Computed values

Fe7MnN2 in P4/mmm, No. 123, neutral antisite Fe on the N sublattice, relative to the pure elements, supercell of 40 atoms by DFT-PBE -> formation energy 4.30 eV
Al2Ba in Fd-3m, No. 227, neutral Ba vacancy defect, supercell size: 24 atoms, chemical potential limit: Al-rich by DFT-r2SCAN -> formation energy 1.40 eV
ordered Mo0.5W0.5S1.5Se0.5 in P3m1, No. 156, neutral Se vacancy defect (next to 3 W), relative to the pure elements, supercell of 36 atoms by PET-OMat-S+D3(BJ) (machine-learned potential) -> formation energy 2.95 eV
wurtzite GaP in P63mc, neutral P vacancy, 36-atom cell, Ga-rich by DFT-PBEsol -> formation energy 2.61 eV
ordered GeS0.5Se0.5 in R3m, No. 160, neutral antisite Ge on the Se sublattice, relative to the pure elements, supercell of 28 atoms by LAK (remark: doubtful: it includes the strain energy of another functional's geometry) -> formation energy 1.51 eV
ordered AlTe0.25Se0.5S0.25 in P3m1, No. 156, neutral antisite Se on the S sublattice, relative to the pure elements, supercell of 32 atoms by PBE+D3(BJ) -> formation energy 0.38 eV
Al6WTi in C2/m, No. 12, neutral antisite Ti on the Al sublattice (next to 8 Al, 2 Ti and 2 W), relative to the pure elements, supercell of 24 atoms by AM05 (remark: doubtful: it includes the strain energy of another functional's geometry) -> formation energy 0.01 eV
PtHfS2Se2 in Pm, No. 6, neutral antisite S on the Se sublattice (next to 1 Hf and 2 Pt), relative to the pure elements, supercell of 24 atoms by SevenNet-0 (machine-learned potential) (remark: doubtful: it includes the strain energy of another functional's geometry) -> formation energy -0.13 eV
Bi2SbTe3 in P3m1, No. 156, neutral antisite Sb on the Bi sublattice (site 4 of 4), relative to the pure elements, supercell of 36 atoms by PBE+D3(BJ) -> formation energy 0.05 eV
MoTiS4 in P-6m2, No. 187, neutral antisite Mo on the Ti sublattice, relative to the pure elements, supercell of 24 atoms by SevenNet-l3i5 (machine-learned potential) (remark: doubtful: it includes the strain energy of another functional's geometry) -> formation energy 0.91 eV
RuAl2 in I4/mmm, neutral Al-on-Ru antisite, 27-atom cell, Al-rich by DFT-PBEsol -> formation energy 0.62 eV
InGaAl2O6 in Cm, neutral H interstitial, 30-atom cell, from the pure elements by DFT-PBE -> formation energy 1.42 eV
MgTiO3 in C2/m, neutral O vacancy (5-fold site), 30-atom cell, from the pure elements by DFT-PBEsol -> formation energy 6.07 eV
TiSnPb2O6 in P4mm, No. 99, neutral Pb vacancy defect, relative to the pure elements, supercell of 40 atoms by DFT (LDA) (remark: doubtful: it includes the strain energy of another functional's geometry) -> formation energy 4.61 eV
Ti5SiN8 in I-4, No. 82, neutral native N interstitial, relative to the pure elements, supercell of 28 atoms by DFT-r2SCAN -> formation energy 1.93 eV
Zr2CS MAX phase in P6_3/mmc, No. 194, neutral Zr vacancy defect, relative to the pure elements, supercell of 32 atoms by DFT-r2SCAN -> formation energy 4.49 eV
2H-MoS2 in P6_3/mmc, No. 194, neutral antisite S on the Mo sublattice, supercell size: 24 atoms, chemical potential limit: S-rich by vdW-DF-cx (remark: doubtful: it includes the strain energy of another functional's geometry) -> formation energy 2.58 eV
ordered Ga0.2Al0.8Sb in R3m, No. 160, neutral native Ga interstitial, relative to the pure elements, supercell of 40 atoms by MACE-MPA-0 (machine-learned potential) -> formation energy 1.17 eV
Hf2CN in P-3m1, No. 164, neutral N vacancy defect, relative to the pure elements, supercell of 36 atoms by DFT-r2SCAN (remark: doubtful) -> formation energy 2.79 eV
half-Heusler SnAuY, neutral Au vacancy defect, relative to the pure elements, supercell of 24 atoms by DFT-r2SCAN -> formation energy 1.83 eV
KBBF (Be2KBO3F2), neutral K vacancy defect, relative to the pure elements, supercell of 36 atoms by MACE-MPA-0+D3(BJ) (machine-learned potential) -> formation energy 4.92 eV
MnP-type PdSi in Pnma, No. 62, neutral Si vacancy defect, supercell size: 32 atoms, chemical potential limit: Si-rich by DFT-PBEsol -> formation energy 1.13 eV
PtTi3 in Pm-3n, No. 223, neutral antisite Pt on the Ti sublattice, supercell size: 32 atoms, chemical potential limit: Ti-rich by PET-MAD-S 1.6 (machine-learned potential) -> formation energy 1.63 eV
Al5CuMo2 in P4/mmm, No. 123, neutral antisite Cu on the Mo sublattice (next to 12 Al), relative to the pure elements, supercell of 32 atoms by DFT-PBEsol -> formation energy 1.33 eV
Mo2Ta2CN3 in P3m1, No. 156, neutral Mo vacancy defect (site 2 of 2), relative to the pure elements, supercell of 32 atoms by SCAN (remark: doubtful: it includes the strain energy of another functional's geometry) -> formation energy 0.49 eV
NaInW2O8 in P2, neutral W vacancy (4-fold site), 24-atom cell, from the pure elements by DFT-PBE (remark: doubtful: it includes the strain energy of another functional's geometry) -> formation energy 11.69 eV
TaNbC2 in R-3m, neutral Ta vacancy, 28-atom cell, from the pure elements by DFT-PBEsol -> formation energy 4.62 eV
Sn3ZrO8 in Immm, No. 71, neutral O vacancy defect (site 1 of 3), relative to the pure elements, supercell of 24 atoms by DFT (LDA) -> formation energy 4.76 eV
ordered In0.25Ga0.75Se in P2_1/m, No. 11, neutral Ga vacancy defect (site 2 of 3), relative to the pure elements, supercell of 32 atoms by PBE+D3(BJ) -> formation energy 2.76 eV
PbCl2-type BaBr2, neutral native Ba interstitial, supercell size: 24 atoms, chemical potential limit: Br-rich by DFT-PBEsol -> formation energy 9.85 eV
ZrHf2Se6 in P-3m1, No. 164, neutral Se vacancy defect (site 1 of 3), relative to the pure elements, supercell of 36 atoms by DFT (LDA) (remark: doubtful: it includes the strain energy of another functional's geometry) -> formation energy 4.11 eV
ordered In0.5Al0.5As0.5Sb0.5 in Pmm2, No. 25, neutral In vacancy defect, relative to the pure elements, supercell of 32 atoms by PET-OMat-S (machine-learned potential) -> formation energy 2.25 eV